Computed values

| formula | symmetry | system | method | remark | result | experimental value |
|---|---|---|---|---|---|---|
| CrO3 | Ama2, no. 40 | with -1.2% equibiaxial strain applied parallel to (001) | DFT-LDA | - | calculated width of the largest electronic gap close to E_F 1.787 eV; calculated highest occupied to lowest unoccupied eigenvalue gap 1.787 eV | unstrained CrO3 (Ama2): optical gap = 2.0 eV |
| delta′-Ti2N | I41/amd, no. 141 | (110)-oriented surface, 7.3 Å thick film | vdW-DF-cx | - | work function 3.45 eV | - |
| Li2TaNbO6 | R3, no. 146 | neutral vacant Ta site (Va_Ta), 40-atom simulation cell, with respect to the elemental phases | DFT (PBE) | - | formation enthalpy 17.29 eV | - |
| Cs2ClBr | P4/mmm, no. 123 | - | SCAN | - | calculated E_g 4.94 eV | - |
| FeAg3 | Pm-3m, no. 221 | - | EAM (force field) | not the ground state | bulk modulus 132 GPa | - |
| Ba3LaAs2 | Immm | (100) surface, 4.7 Å film | r2SCAN meta-GGA | - | E_surf 0.34 J m⁻² | - |
| SnGeS2 | Pmc21, no. 26 | 2D sheet, 2-layer-thick film | rVV10 | doubtful | ionization potential 4.46 eV | - |
| ScAlN2 | - | slab model of the (110) surface, ~8 Å thick ({100} of the parent cubic lattice), outermost Sc replaced by Y | RPBE | - | electron affinity χ 1.56 eV | - |
| L10 NiPt | P4/mmm | neutral Pt-on-Ni antisite, 32-atom cell, Pt-rich | DFT (PBEsol) | - | formation enthalpy 0.13 eV | - |
| HAlO2 | Pa-3 | - | r2SCAN meta-GGA | - | a-axis lattice constant 4.755 angstrom | - |
| Hf3ZrGe2Si6 | C2, no. 5 | - | PET-OMat-S (machine-learned potential) | - | Hill shear modulus 84.01 GPa; isotropic Young's modulus in the Voigt–Reuss–Hill (VRH) scheme 205.5 GPa; highest Γ-point phonon frequency of the simulation cell 332.6 1/cm; ΔH_mix relative to Hf2GeSi3 (C2) and Zr2GeSi3 (C2) -0.145 meV atom⁻¹ | - |
| InGa4AlN6 | P3m1, no. 156 | neutral vacant N site (Va_N) (site 4 of 6), 36-atom simulation cell, with respect to the elemental phases | DFT (PBE) | doubtful: it includes the strain energy of another functional's geometry | formation enthalpy 3.44 eV | - |
| CdZnAsI | R3m, no. 160 | (11-20)-oriented surface, 8.9 Å thick film | DFT (PBEsol) | - | ionization potential 5.24 eV | - |
| InGaAlAs3 | P3m1, no. 156 | - | MACE-MPA-0+D3(BJ) (machine-learned potential) | - | bulk modulus 68 GPa | - |
| CoNi2Si6 | P-3m1, no. 164 | - | WC | - | density of states within about 0.2 eV of the Fermi energy 0.196 states/eV per atom | - |
| K4ZnP2 | R-3m, no. 166 | (11-20)-oriented surface, 14.1 Å thick film | HSE06@PBE | - | calculated minimum direct band gap 1.055 eV | - |